Calculated properties

Ti5Si3 deposition via 5 TiF4(g) + 24 SiH2Cl2(g) → Ti5Si3(s) + 5 SiF4(g) + 16 SiHCl3(g) + 16 H2(g) | optB88-vdW//rev-vdW-DF2 (remark: this method missed its lab check, putting depositions too far uphill) | ΔE_rxn (electronic) -3.60 eV | Gibbs reaction energy at 200 °C, all gases at 1 bar each -6.15 eV | Gibbs reaction energy at 300 °C, all gases at 1 bar each -6.57 eV | Gibbs reaction energy at 400 °C, all gases at 1 bar each -7.05 eV
Si(100)-(2×1), with one H on each dimer atom, band of the symmetric C-H stretch of CH2 bonded to two C (one mode per cell) at the reacting site after the step Si-H* + Ru(EtCp)(dmpd) → Si-Ru(EtCp)* + Hdmpd (dmpd = 2,4-dimethylpentadienyl), 1.2 nm² cell | r2SCAN+rVV10 (remark: the product may have lower forms) | harmonic frequency 2979 1/cm | 0→1 transition wavenumber (Morse oscillator estimate) 2844 1/cm | ν̃_harm with H replaced by ²H 2170 1/cm
InGaZnO4 (P2/m), pair made of a lithium atom occupying a zinc lattice site and an aluminum atom occupying a zinc lattice site, Ga and Zn ordered in rows, charge +1, spin 1/2, about C1 symmetry, nucleus: Ga with 4 O at 1.84 to 1.89 Å, 2.63 Å from the atom with the most spin | DD-PBE0 on HSE06 geometries | nuclear quadrupole coupling constant (NQCC) of gallium-69 -8.65 MHz | atomic spin population (Voronoi partitioning) -0.004 electrons
ferroelectric LiTaO3 (R3c), interstitial Pt | r2SCAN meta-GGA | nearest-neighbour Pt–O distance, charge state 0 1.97 Å | nearest-neighbour Pt–O distance, charge state -2 2.21 Å
an extra Ar atom in amorphous Ru50Ta50, mean over cells, without zero-point energy | RPBE on rescaled r2SCAN geometries (remark: not checked against measurements; the chain of hops may not join up in DFT; for H in metallic glasses such barriers are mostly above the measured ones; a learned potential made the glass) | activation energy for argon permeation per atom, relative to the gas 9.04 eV
(0001) face of ruthenium with 25% of its hcp hollows filled by oxygen in a 2×2 superstructure, P atom (bonded to 3 O and C) of intact adsorbed BuPO3H2, at a coverage of 0.57/nm² | r2SCAN on r2SCAN+rVV10 geometries | Bader effective charge of phosphorus in the ground state 3.44 e | atoms-in-molecules (AIM) charge on P with the core vacancy present and its charge counted 2.78 e | ΔN_Bader of the adsorbate (core-hole state minus ground state, overestimates charge transfer) 0.31
F-covered monoclinic ZrO2(-111), 18.0 F atoms/nm², reaction Zr* + 4 F* + Sn(acac)2(g) → Zr vacancy + ZrF3(acac)(g) + SnF(acac)(g) at a top Zr atom (originally bonded to 6 F; already out on the surface, 6.4 Å from its lattice site), surface: rebuilt, cell area: 1.33 nm² | ωB97M-V//r2SCAN+rVV10 (remark: r2SCAN+rVV10 missed its lab check on which materials etch; the surface has many rebuilt forms, and lower ones may exist; the surface is metastable, as it has a lower form) | overall reaction energy per atom removed 2.09 eV
a bilayer of α-In2Se3-type In2S3 (fourfold side up) on α-In2Se3-type In2S3 (fourfold side down) sliding from AbBcA BaCcB to AbBcA CbAaC stacking, at +4% biaxial strain, sites lettered from the bottom, anions in capitals | r2SCAN+rVV10 (remark: not checked against measurements; a change to the β form may be easier than sliding) | barrier to relative in-plane translation of the layers 30.05 meV per unit cell | activation energy per unit area for layer sliding 2.145 meV/Å^2
ZrC (Fm-3m), O bound to the C vacancy | PBEsol on rescaled r2SCAN geometries (remark: not checked against measurements) | base-10 logarithm of the number of vacancies per host atom needed to bind half of the oxygen atoms at 100 °C -59.2 | base-10 logarithm of the number of vacancies per host atom needed to bind half of the oxygen atoms at 400 °C -32.3 | base-10 logarithm of the number of vacancies per host atom needed to bind half of the oxygen atoms at 800 °C -19.8
the aqueous cleavage of the Hf-O bond of Hf(OSiH3)2(OH)-OSiH3 (a cluster model of a silicate of Hf) by H3PO4, 3 further explicit waters, etchant at 1 mol/L, a path on which the metal first binds the new group | ωB97M-V/SMD//B3LYP-D4 (remark: this method missed its lab check; the change with temperature is unreliable; the metal has fewer neighbors than in many solids, so may react far more easily than its film; the metal may hold too few waters; ωB97M-V's barriers on metals are below measured ones; forms with a further bridge, which can be much lower, were left out) | activation free energy at 80 °C (largest rise from the reactants or any earlier minimum) 57.8 kJ/mol | log10 of the Eyring rate constant per bond (s⁻¹) at 80 °C and 1 M etchant 4.3 | activation free energy at 160 °C (largest rise from the reactants or any earlier minimum) 59.1 kJ/mol | log10 of the Eyring rate constant per bond (s⁻¹) at 160 °C and 1 M etchant 5.8
ClF3 on hydroxylated wurtzite-phase ZnO(0001) carrying 5.6 μ-OH groups per nm², coverage 0.92 per nm², reacted: split into F2Cl (on O and Zn) and F (on Zn), 1 Cl-F bond opened | rev-vdW-DF2//r2SCAN+rVV10 (remark: not checked against measurements; the slab has an unscreened polarization field; other products may be lower) | ΔE_ads, reactive, from the gas phase (exothermic < 0) -3.61 eV
monoclinic HfO2 (P21/c), Lu on Hf's site next to Sc on Hf's site, in its lowest form at each charge | DD-r2SCAN (remark: the pair may not be bound; not checked against measurements) | minimum principal component of the elastic dipole tensor, charge state -2, Fermi level at the valence band maximum (positive for expansion) 5.7 eV | middle eigenvalue of the elastic dipole tensor, charge state -2, EF at the valence band maximum (positive for lattice expansion) 6.2 eV | elastic dipole tensor, max. principal value (q = -2, EF at VBM, > 0 for expansion) 15.4 eV
θ-Al2O3, pair made of a magnesium atom occupying an aluminum lattice site and a fluorine atom occupying an oxygen lattice site, charge +1, spin 1/2, on the O site with 3 Al at a mean 1.83 Å and the Al site with 6 O at a mean 1.93 Å, about C1 symmetry, nucleus: Al with 6 O at 1.87 to 1.98 Å, 1.98 Å from the atom with the most spin | r2SCAN on HSE06 geometries (remark: HSE06, which gave the structure, may spread the hole too far) | ²⁷Al nuclear quadrupole coupling constant (NQCC) 3.65 MHz | atomic spin population (Voronoi partitioning) -0.006 electrons
cubic GaP, cerium atom occupying a gallium lattice site, growth conditions chosen to minimise the dopant's formation energy, chemical potentials of -3.47 eV (Ce) and -0.95 eV (Ga) referenced to the elements | r2SCAN with HSE06 band edges (remark: not checked against measurements) | defect formation energy at the valence band maximum (q = +1) 2.55 eV | defect formation energy at the valence band maximum (q = 0) 3.10 eV | defect formation energy at the valence band maximum (q = -1) 5.51 eV | defect formation energy at the valence band maximum (q = -2) 8.22 eV | energy of defect formation with the Fermi level at the gap centre 3.10 eV
ZrSi2 (Cmcm), Au solute, element-rich limits at μi = μi(pure element) or where a vacancy formation energy reaches zero, other compounds neglected | RPBE on r2SCAN geometries (remark: not checked against measurements) | Q_int (equilibrium, Zr-rich, from the most stable site) 4.37 eV | Q_int (equilibrium, Si-rich, from the most stable site) 3.54 eV
tetragonal rutile SnO2, cobalt atom occupying a tin lattice site, charge 0, spin 1/2, about D2h symmetry, nucleus: Sn with 6 O at 2.04 to 2.11 Å, 3.66 Å from the atom with the most spin, mean of 4 alike | PBEsol on HSE06 geometries (remark: the isotropic part lacks core polarization) | a_iso(¹¹⁹Sn) 26.1 MHz | axial component b of the tin-119 hyperfine tensor (A∥ = A_iso + 2b) 0.66 MHz
amorphous In-Ga mixed oxide with a molar In-to-Ga ratio of 1:5, Ga atom (bonded to 5 O; to 4 O without the defect; 2.37 Å from the defect) at interstitial H (charge -1; as a hydroxyl; nearest metals Ga at 2.4 Å, Ga at 2.7 Å, In at 2.7 Å, Ga at 2.8 Å and In at 3.2 Å) | HSE06 on r2SCAN geometries (remark: such values missed their lab check; a learned potential made the glass; it may ionize in a larger cell; metals trap two of the electrons, and in HSE06 such forms are almost never as stable as charge +1; the sign means little, as η is near 1) | ⁷¹Ga C_Q 17.2 MHz
Si-N cleavage by aqueous HF/H3PO4 in a Si(CH3)(NH2)2-NHSiH3 cluster representing SiCN, associative reaction path, 1 M etchant as a preformed complex, 3 added explicit waters | LC-ωPBE-D3(BJ)/SMD//B3LYP-D4 (remark: this method missed its lab check; in ωB97M-V/SMD it lies below a neighboring minimum, so is no barrier from that side) | Gibbs free energy change from the isolated reactants to the second transition state (hydrogen transfer) at 25 °C -48.4 kJ/mol
HfSiO4 (I41/amd), Y on Hf's site next to Y on Hf's site, charge 0, spin 1, about C2h symmetry | DD-PBE0 on HSE06 geometries | total hafnium spin population -0.01 electrons | total oxygen spin population 2.05 electrons | total silicon spin population -0.03 electrons | total yttrium spin population -0.02 electrons
pristine Rh(111), C atom (bonded to 2 H, N and C; one of 2 alike) of intact adsorbed HNEt2, at a coverage of 1.01/nm² | RPBE ΔSCF on r2SCAN+rVV10 geometries (remark: not checked against measurements) | core-level C 1s binding-energy shift (relative to C bonded to 2 H, N and C in gaseous HNEt2, after adding the adsorbate-free surface's work function) -0.67 eV
(101)-oriented alpha-cristobalite SiO2 with 4.9 Q3 Si-OH surface sites per nm², band of the antisymmetric Ir-C stretch of CH bonded to two C and Ir (mixed with the rock of CH2 bonded to two C; the lower in wavenumber of 2 such; one mode per cell) at the reacting site after the step O-H* + Ir(EtCp)(cod) → O-Ir(cod)* + EtCpH (cod = 1,5-cyclooctadiene), cell area 1.6 nm² | r2SCAN+rVV10 (remark: such values missed their lab check in r2SCAN+rVV10; the product may have lower forms) | harmonic frequency 433 1/cm | ν̃_harm with H replaced by ²H 391 1/cm
4H-SiC (P63mc), pair made of a titanium atom occupying a silicon lattice site and a beryllium atom occupying a silicon lattice site, 4H polytype, charge 0, spin 1, on the hexagonal site of Si and the quasi-cubic site of Si, about Cs symmetry, nucleus: C with 1 Be at 1.79 Å and 3 Si at 1.87 to 1.88 Å, 3.16 Å from the atom with the most spin | DD-PBE0 on HSE06 geometries | ¹³C Fermi contact term a 5.13 MHz | b(¹³C) (where A∥ = a + 2b) 3.13 MHz | atomic spin population (Voronoi partitioning) 0.076 electrons
Mn-doped 4H-SiC (P6₃mc, 1.3×10²¹ cm⁻³, 2.78% of Si sites substituted), dopants: neutral and periodic, site: quasi-cubic, neighbors: 4 C, lattice: undoped r2SCAN, site symmetry: 3m, SOC: off | LAK on r2SCAN geometries (remark: not checked against measurements; another form is close in energy, and other methods may prefer it) | calculated centre of gravity of the lowest majority-spin impurity band in the gap above the valence-band edge 1.24 eV | calculated bottom of the lowest-lying majority-spin impurity band within the bandgap, relative to the VBM 0.97 eV | calculated upper edge of the lowest impurity band for majority spin in the forbidden gap relative to the valence-band top 1.74 eV | degree of filling of the lowest majority-spin impurity band in the forbidden gap 82 % | Mn site-projected fraction of the lowest majority-channel impurity band in the gap 52 % | share on Mn's neighbours of the lowest majority-spin impurity band in the gap 25 %
gaseous Pt(CH3)2(NH2)2(CO)2 | ωB97X-D3(BJ) | net dipole moment 3.06 D
β-Ga2O3, pair made of a vacant oxygen site and a beryllium atom occupying a gallium lattice site, with the Ga site 6-coordinated by O (⟨d⟩ = 2.00 Å) and the O site 3-coordinated by Ga (⟨d⟩ = 1.87 Å), net spin moment 1 μ_B at q = 0, 0 μ_B at q = -1, q = 0 metastable | HISS (remark: one charge is never the lowest (negative U); such values missed their lab check) | classical (Franck-Condon) emission energy for radiative electron capture at charge 0 0.75 eV | vertical defect-to-conduction-band transition energy, initial charge -1 3.79 eV
hydroxylated hexagonal La2O3(0001), with 10.0 OH per nm², O atom (in C5H7O2; bonded to C, and to La of the surface) of reacted acetylacetone (enol) (split into C5H7O2 (on La) and H (on O)), coverage 0.83 per nm² | r2SCAN ΔSCF on r2SCAN+rVV10 geometries (remark: its lab check passed, but had no case like this; one of several forms of this termination; the surface is metastable, as it has a lower form; the substrate's O line converged slowly; other products may be lower) | O 1s core-level shift excluding final-state screening, relative to the same line of the substrate 1.92 eV
MoSi2 (I4/mmm), dissolved Re, rich limits set by the pure elements or spontaneous vacancies, ignoring other compounds | r2SCAN meta-GGA (remark: this method missed its lab check; may not be converged with the cell's size; this route is in doubt) | Q (V_Mo mechanism, equilibrium, Mo-rich, from the most stable site) 10.36 eV | Si-rich equilibrium activation enthalpy of diffusion via V_Mo, with its most stable site as the zero of energy 8.95 eV
gaseous IrCl3, name: iridium trichloride | binary-encounter-Bethe (BEB) theory on G0W0 levels//ωB97X-D3(BJ) (remark: not checked against measurements) | total electron impact ionisation cross-section at 10 eV 0.0234 Å² | total electron impact ionisation cross-section at 12 eV 0.590 Å² | total electron impact ionisation cross-section at 15 eV 2.59 Å² | total electron impact ionisation cross-section at 20 eV 6.59 Å² | total electron impact ionisation cross-section at 30 eV 11.7 Å² | total electron impact ionisation cross-section at 50 eV 15.6 Å²
zinc-blende InP, gallium atom occupying a phosphorus lattice site, charge +3, spin 1/2, about Cs symmetry, nucleus: P with 4 In at 2.56 to 2.59 Å, 3.21 Å from the atom with the most spin, mean of 2 alike | HSE06 hybrid DFT (remark: this charge is never the stable one; the isotropic part lacks core polarization) | A_iso(³¹P) 117 MHz | dipolar ³¹P hyperfine coupling T (A∥ = A_iso + 2T) 29.0 MHz
AlN(10-10), with one NH2 on each top Al and one H on each top N, surface N atom (bonded to 2 H, and to W of the adsorbate; 2.7 Å above the adsorbate-free surface's top heavy atom) beside reacted WF6 (split into F5H2NW (with NH2 from the slab, on N) and F (on Al)), coverage 1.08 per nm² | HSE06 ΔSCF on r2SCAN+rVV10 geometries (remark: its lab check passed, but had no case like this; other products may be lower; less sure, as electrons probably drifted into a level that the hole pulls down) | N 1s core ionization energy (relative to the vacuum level of the surface with no adsorbate, calibrated using one experimental peak) 403.02 eV | N 1s relative binding energy (substrate line set to zero) 2.08 eV
Cd–Se bond cleavage in Cd(OH)(H2O)2-SeH (a cluster model of CdSe) by HF in aqueous solution, 3 added explicit waters, c(etchant) = 1 mol/L, direct no-adduct path instead of the lowest path located | PBE0-D3(BJ)/SMD//B3LYP-D4 (remark: this method missed its lab check; the metal has fewer neighbors than in many solids, so may react far more easily than its film; the metal may hold too few waters; ωB97M-V's barriers on metals are below measured ones) | activation free energy at 25 °C (largest rise from the reactants or any earlier minimum) 75.8 kJ/mol
gaseous ICl3, name: iodine trichloride | G0W0@ωB97X-D3(BJ)//ωB97X-D3(BJ) (remark: not checked against measurements) | ionisation energy of occupied level 9, counted from the highest, degenerate levels grouped 22.3 eV | ionisation energy of occupied level 10, counted from the highest, degenerate levels grouped 25.0 eV | ionisation energy of occupied level 11, counted from the highest, degenerate levels grouped 27.7 eV